DFT results

formula, symmetry, system, theory, remark, result
RuSi2, Fm-3m, -, RPBE, -, density of states at the Fermi level 0.909 states/eV per atom
Mn4Bi3As, P-6m2, on the lattice of Mn4Sb3As, PBE, -, density of states at the Fermi level 0.602 states/eV per atom; spin polarisation near the Fermi level -2.17 %; largest spin moment on one atom 3.083 μB
Rb2VPAs, Immm, at 3 GPa, PBE, -, density of states at the Fermi level 0.398 states/eV per atom; spin polarisation near the Fermi level 30.76 %; largest spin moment on one atom 1.671 μB
Ta2MoCd, Fm-3m, -, WC, doubtful, density of states at the Fermi level 0.206 states/eV per atom; mean Fermi velocity 2.374 10⁵ m/s
Pd2AuAg, C2/m, -, PBE, -, density of states at the Fermi level 0.571 states/eV per atom; mean Fermi velocity 5.290 10⁵ m/s; shear modulus (Hill average) 45.84 GPa; Young's modulus (Hill average) 124.1 GPa; Poisson's ratio (Hill average) 0.353; longitudinal speed of sound in a polycrystal 3.938 km/s
moncheite (PtTe2), -, -, PBE+D3(BJ), -, density of states at the Fermi level 0.452 states/eV per atom
Li2PdIn, F-43m, +1% uniaxial strain along [111], PBE, -, "density of states at the Fermi level 0.385 states/eV per atom; mean Fermi velocity 8.670 10⁵ m/s; energy relative to the unstrained cell 0.362 meV/atom; uniaxial stress, positive in tension 0.881 GPa"
WMn, Cmmm, -, LAK, -, density of states at the Fermi level 0.774 states/eV per atom; mean Fermi velocity 4.708 10⁵ m/s; spin polarisation near the Fermi level -14.00 %; largest spin moment on one atom 2.961 μB
NbSnS2Se2, P-6m2, at 6 GPa, optB88-vdW, -, density of states at the Fermi level 0.443 states/eV per atom
NbMoSe3S, P3m1, -1.5% biaxial strain in the (0001) plane, rev-vdW-DF2, -, "density of states at the Fermi level 0.508 states/eV per atom; energy relative to the unstrained cell 6.198 meV/atom; mean in-plane stress, positive in tension -3.264 GPa"
zeta′-Ag2Ga, -, -, rSCAN, doubtful, density of states at the Fermi level 0.348 states/eV per atom
NbReS2Se2, P-6m2, at 6 GPa, TPSS, doubtful, density of states at the Fermi level 0.580 states/eV per atom
Ru3PtRh2, P3m1, "-3% biaxial strain in the (0001) plane, other dimensions held", LDA, -, "density of states at the Fermi level 1.082 states/eV per atom; mean in-plane stress, positive in tension -28.82 GPa"
ZrPbS, P4/nmm, at 1 GPa, r2SCAN, doubtful, density of states at the Fermi level 0.304 states/eV per atom
ZrNbN2, P3m1, -, PBEsol, -, density of states at the Fermi level 0.810 states/eV per atom; mean Fermi velocity 2.685 10⁵ m/s
face-centered cubic Ta, -, -, revPBE, -, density of states at the Fermi level 1.214 states/eV per atom; mean Fermi velocity 5.538 10⁵ m/s